Task: estimate the r²SCAN result for a Zn atom (bonded to 4 O; 3.29 Å from the defect) at an O vacancy holding one H (charge +1; as H on metal; the missing O was bonded to 1 In and 2 Ga; nearest metals Ga at 1.8 Å, Ga at 1.8 Å, In at 2.2 Å, Zn at 3.4 Å and In at 3.4 Å) in low-density a-InGaZnO₄ (ρ = 5.53 g/cm³) (remark: not checked against measurements; a learned potential made the glass; without the cell's charged background, about 0.2 eV higher per unit of positive charge; with the core hole its sign may differ).
Answer: initial-state Zn 1s core-level binding energy shift relative to the Zn average in the defect-free film 0.01 eV and initial-state contribution to the Zn 1s binding energy shift, referenced to the same atom with no defect present 0.04 eV

Task: estimate the r²SCAN result for a Zn atom (bonded to 4 O; 2.97 Å from the defect) at interstitial H (charge -1; as a hydroxyl; nearest metals Ga at 2.4 Å, Zn at 2.6 Å, In at 2.9 Å, Zn at 3.0 Å and Zn at 3.0 Å) in a-InGaZnO (In:Ga:Zn = 1:3:2) (remark: not checked against measurements; a learned potential made the glass; metals trap two of the electrons, and in HSE06 such forms are almost never as stable as charge +1; includes a lasting rearrangement of the glass; without the cell's charged background, about 0.2 eV higher per unit of positive charge; with the core hole its sign may differ).
Answer: initial-state Zn 1s core-level binding energy shift relative to the Zn average in the defect-free film 0.32 eV and initial-state contribution to the Zn 1s binding energy shift, referenced to the same atom with no defect present 0.11 eV

Task: estimate the r²SCAN result for a Zn atom (bonded to 4 O; to 5 O without the defect; 3.99 Å from the defect) at interstitial H (charge -1; as a hydroxyl; nearest metals Ga at 2.3 Å, Zn at 2.4 Å, Zn at 2.7 Å, Zn at 2.8 Å and In at 3.0 Å) in a-InGaZnO (In:Ga:Zn = 1:3:6) (remark: not checked against measurements; a learned potential made the glass; metals trap two of the electrons, and in HSE06 such forms are almost never as stable as charge +1; without the cell's charged background, about 0.2 eV higher per unit of positive charge; with the core hole its sign may differ).
Answer: initial-state Zn 1s core-level binding energy shift relative to the Zn average in the defect-free film 0.40 eV and initial-state contribution to the Zn 1s binding energy shift, referenced to the same atom with no defect present 0.15 eV

Task: estimate the r²SCAN result for a Zn atom (bonded to 4 O; 3.95 Å from the defect) at an O vacancy holding two H (charge +2; as one H on metal and a hydroxyl; the missing O was bonded to 2 In and 2 Ga; nearest metals Ga at 1.8 Å, Ga at 2.2 Å, In at 2.4 Å, In at 2.5 Å and Zn at 3.5 Å) in a-InGaZnO (In:Ga:Zn = 4:2:3) (remark: not checked against measurements; a learned potential made the glass; without the cell's charged background, about 0.2 eV higher per unit of positive charge; with the core hole its sign may differ).
Answer: initial-state Zn 1s core-level binding energy shift relative to the Zn average in the defect-free film 0.17 eV and initial-state contribution to the Zn 1s binding energy shift, referenced to the same atom with no defect present 0.35 eV

Q: What does r²SCAN give for a Zn atom (with a share of the trapped electrons; neighbours O at 1.93, 2.05 and 2.25 Å; nearest metal Ga at 2.41 Å; 4.02 Å from the defect) at interstitial H (charge -1; as a hydroxyl; nearest metals Zn at 2.3 Å, Zn at 2.3 Å, Ga at 2.5 Å, Ga at 2.8 Å and In at 3.0 Å) in a-InGaZnO (In:Ga:Zn = 1:1:2) (remark: not checked against measurements; a learned potential made the glass; metals trap two of the electrons, and in HSE06 such forms are almost never as stable as charge +1; without the cell's charged background, about 0.2 eV higher per unit of positive charge; with the core hole its sign may differ)?
A: The initial-state Zn 1s core-level binding energy shift relative to the Zn average in the defect-free film is 1.05 eV and the initial-state contribution to the Zn 1s binding energy shift, referenced to the same atom with no defect present is 0.86 eV.

Task: estimate the r²SCAN result for a Zn atom (neighbours O at 1.92, 1.95, 2.15 and 2.24 Å; H at 1.91 Å; nearest metal In at 2.76 Å; 1.9 Å from the defect) at an O vacancy holding one H (charge +1; as H on metal; the missing O was bonded to 3 In and 1 Zn; nearest metals Zn at 1.9 Å, In at 2.1 Å, In at 2.2 Å, In at 2.4 Å and In at 3.6 Å) in a-InGaZnO (In:Ga:Zn = 4:1:1) (remark: not checked against measurements; a learned potential made the glass; without the cell's charged background, about 0.2 eV higher per unit of positive charge; with the core hole its sign may differ).
Answer: initial-state Zn 1s core-level binding energy shift relative to the Zn average in the defect-free film 0.94 eV and initial-state contribution to the Zn 1s binding energy shift, referenced to the same atom with no defect present 0.43 eV

Task: estimate the r²SCAN result for a Zn atom (bonded to 4 O; 2.52 Å from the defect) at interstitial H (charge +1; as a hydroxyl; nearest metals Zn at 2.4 Å, Zn at 2.4 Å, Zn at 2.4 Å, Zn at 2.5 Å and Zn at 2.5 Å) in amorphous In-Zn mixed oxide with a molar In-to-Zn ratio of 1:5 (remark: not checked against measurements; a learned potential made the glass; without the cell's charged background, about 0.2 eV higher per unit of positive charge; with the core hole its sign may differ).
Answer: initial-state Zn 1s core-level binding energy shift relative to the Zn average in the defect-free film 0.23 eV and initial-state contribution to the Zn 1s binding energy shift, referenced to the same atom with no defect present -0.09 eV

Q: What does r²SCAN give for a Zn atom (bonded to 4 O; 3.96 Å from the defect) at interstitial H (charge -1; as H on metal; nearest metals In at 1.8 Å, Ga at 2.2 Å, Zn at 2.3 Å, In at 3.1 Å and In at 3.3 Å) in a-InGaZnO (In:Ga:Zn = 3:1:2) (remark: not checked against measurements; a learned potential made the glass; usually not the lowest form at this charge; without the cell's charged background, about 0.2 eV higher per unit of positive charge; with the core hole its sign may differ)?
A: The initial-state Zn 1s core-level binding energy shift relative to the Zn average in the defect-free film is -0.06 eV and the initial-state contribution to the Zn 1s binding energy shift, referenced to the same atom with no defect present is -0.14 eV.

Task: estimate the r²SCAN result for a Zn atom (bonded to 4 O; 3.75 Å from the defect) at interstitial H (charge -1; as H on metal; nearest metals Zn at 1.7 Å, In at 1.9 Å, Zn at 2.5 Å, In at 2.9 Å and Zn at 3.2 Å) in amorphous In-Ga-Zn oxide (In:Ga:Zn = 1:1:4) (remark: not checked against measurements; a learned potential made the glass; usually not the lowest form at this charge; without the cell's charged background, about 0.2 eV higher per unit of positive charge; with the core hole its sign may differ).
Answer: initial-state Zn 1s core-level binding energy shift relative to the Zn average in the defect-free film -0.46 eV and initial-state contribution to the Zn 1s binding energy shift, referenced to the same atom with no defect present -0.18 eV

Q: What does r²SCAN give for a Zn atom (with a share of the trapped electrons; neighbours O at 1.92 and 2.00 Å; nearest metal Ga at 2.34 Å; 4.21 Å from the defect) at an O vacancy holding one H (charge -1; as H on metal; the missing O was bonded to 2 Ga and 1 Zn; nearest metals Ga at 1.7 Å, Zn at 1.8 Å, Ga at 2.5 Å, Zn at 3.1 Å and Zn at 3.3 Å) in amorphous Ga-Zn mixed oxide with a molar Ga-to-Zn ratio of 1:5 (remark: not checked against measurements; a learned potential made the glass; metals trap two of the electrons, and in HSE06 such forms are almost never as stable as charge +1; without the cell's charged background, about 0.2 eV higher per unit of positive charge; with the core hole its sign may differ)?
A: The initial-state Zn 1s core-level binding energy shift relative to the Zn average in the defect-free film is 1.17 eV and the initial-state contribution to the Zn 1s binding energy shift, referenced to the same atom with no defect present is 0.57 eV.

Q: What does r²SCAN give for a Zn atom (bonded to 4 O; 2.59 Å from the defect) at interstitial H (charge -1; as a hydroxyl; nearest metals Ga at 2.5 Å, Ga at 2.5 Å, Zn at 2.5 Å, Zn at 2.6 Å and Zn at 2.8 Å) in amorphous Ga-Zn mixed oxide with a molar Ga-to-Zn ratio of 1:1 (remark: not checked against measurements; a learned potential made the glass; metals trap two of the electrons, and in HSE06 such forms are almost never as stable as charge +1; without the cell's charged background, about 0.2 eV higher per unit of positive charge; with the core hole its sign may differ)?
A: The initial-state Zn 1s core-level binding energy shift relative to the Zn average in the defect-free film is -0.47 eV and the initial-state contribution to the Zn 1s binding energy shift, referenced to the same atom with no defect present is -0.77 eV.

Q: What does r²SCAN give for a Zn atom (bonded to 4 O; 2.73 Å from the defect) at interstitial H (charge +1; as a hydroxyl; nearest metals Zn at 2.3 Å, Zn at 2.3 Å, Zn at 2.5 Å, Zn at 2.5 Å and In at 2.6 Å) in amorphous In-Zn mixed oxide with a molar In-to-Zn ratio of 1:3 (remark: not checked against measurements; a learned potential made the glass; without the cell's charged background, about 0.2 eV higher per unit of positive charge; with the core hole its sign may differ)?
A: The initial-state Zn 1s core-level binding energy shift relative to the Zn average in the defect-free film is -0.25 eV and the initial-state contribution to the Zn 1s binding energy shift, referenced to the same atom with no defect present is -0.04 eV.

Q: What does r²SCAN give for a Zn atom (bonded to 5 O; 2.94 Å from the defect) at interstitial H (charge +1; as a hydroxyl; nearest metals Zn at 2.2 Å, Zn at 2.3 Å, In at 2.4 Å, Zn at 2.8 Å and In at 2.9 Å) in amorphous In-Zn oxide (In:Zn = 1:1) (remark: not checked against measurements; a learned potential made the glass; without the cell's charged background, about 0.2 eV higher per unit of positive charge; with the core hole its sign may differ)?
A: The initial-state Zn 1s core-level binding energy shift relative to the Zn average in the defect-free film is 0.04 eV and the initial-state contribution to the Zn 1s binding energy shift, referenced to the same atom with no defect present is 0.20 eV.